When the band of the symmetric C-H stretch of CH3 bonded to N (one mode per cell) at the reacting site after the step NMe2* → NMe* + CH3* (earlier: NMe2 is adsorbed alone) on bare Ru(0001) (1.0 nm² cell) is calculated with r2SCAN+rVV10 (remark: the product may have lower forms), the mean length of the stretching bonds is 1.095 Å and the Cartesian force constant between the bond's two atoms (along the bond) is 29.1 eV/Å².
When the band of the antisymmetric Hf-O stretch of OH bonded to two Hf (mixed with the bend of OH bonded to two Hf; the higher in wavenumber of 2 such; one mode per cell) at the reacting site before the step O-HfCl3* + H2O → O-HfCl2(OH)* + HCl (earlier: HfCl4 binds at O-H and loses Cl as HCl) on amorphous HfO2 surface with 6.7 OH groups per nm² (1.2 nm² cell) is calculated with DFT (PBEsol) (remark: one small patch, and a learned potential made the glass), the mean length of the stretching bonds is 2.080 Å.